First-principles data

Al<sub>4</sub>P<sub>3</sub>As [Amm2, #38]; WC; computed E<sub>g</sub>: 1.22 eV
Ba2FeNbO6 [P4/mmm], at 7.5 GPa; CHGNet 0.3.0 (machine-learned potential); atomic volume: 13.3 Å^3/atom
Sc2GaAlO6 [P-6m2]; DFT (LDA) (remark: doubtful: it includes the strain energy of another functional's geometry); enthalpy of formation: -3.33 eV/atom
Pb<sub>2</sub>ZrTiO<sub>6</sub> (lead zirconate titanate 50/50) [P4/mmm, #123]; MACE-MPA-0 (machine-learned potential); incompressibility: 166 GPa; vs experimental value: PbZr0.5Ti0.5O3 (alloy): bulk modulus 76 GPa (ceramic, sample possibly porous)
MgSc<sub>2</sub>GeO<sub>6</sub> [P2<sub>1</sub>/c, #14], 5 GPa; DFT (PBEsol); static ε<sub>r</sub>: 20.0
Nb<sub>3</sub>VC<sub>2</sub> [P3m1, #156], [0001]–[11-20] shear strain: +2.4%; PET-OMat-S (machine-learned potential); E<sub>strained</sub> − E<sub>unstrained</sub>: 1.317 meV atom⁻¹; τ<sub>shear</sub>: 1.354 GPa
CoNi<sub>5</sub>O<sub>6</sub> [P-3m1, #164]; hybrid DFT (HSE06); highest spin moment of any atom: 2.646 μ_B
CdSn<sub>3</sub>O<sub>4</sub> [Pmm2, #25], 4.5 GPa; DFT (LDA) (remark: doubtful); electronic density of states near the Fermi level (within about 0.2 eV): 0.137 states/eV per atom
Fe2CoPd [P4/mmm], -3.6% biaxial strain in the (001) plane; DFT (PBEsol); electronic density of states near the Fermi level (within about 0.2 eV): 0.929 states/eV per atom; mean magnitude of the group velocity on the Fermi surface: 2.993 10⁵ m/s; spin polarization P close to the Fermi level: -62.61 %; highest spin moment of any atom: 2.805 μ_B
face-centered cubic palladium; WC; electronic density of states near the Fermi level (within about 0.2 eV): 2.146 states/eV per atom; mean magnitude of the group velocity on the Fermi surface: 2.956 10⁵ m/s; Voigt–Reuss–Hill shear modulus: 54.52 GPa; Young's modulus E in the Hill approximation: 150.1 GPa; stiffness matrix element C11: 242.0 GPa; stiffness matrix element C12: 182.7 GPa; vs experimental value: shear modulus 46 GPa, Young's modulus 117 GPa (99.5% purity), C11 222.13 GPa (single crystal, 293 K, ultrasonic), C12 177.1 GPa (single crystal, 293 K, ultrasonic)
Ti<sub>6</sub>CN<sub>5</sub> [P2/m, #10], (001) biaxial strain, ε<sub>∥</sub> = +2.4%, ε<sub>⊥</sub> = 0; DFT (PBEsol); electronic density of states near the Fermi level (within about 0.4 eV): 0.403 states/eV per atom; E<sub>strained</sub> − E<sub>unstrained</sub>: 22.33 meV atom⁻¹; ⟨σ<sub>∥</sub>⟩ (tension positive): 15.22 GPa
Y<sub>2</sub>Re<sub>4</sub>SiGeC<sub>2</sub> [Amm2, #38], (001) biaxial strain, ε<sub>∥</sub> = -3.6%, ε<sub>⊥</sub> = 0; DFT (r2SCAN) (remark: doubtful: the average over energy may be far from the value at the Fermi level itself, and can even change the other way); electronic density of states near the Fermi level (within about 0.2 eV): 0.445 states/eV per atom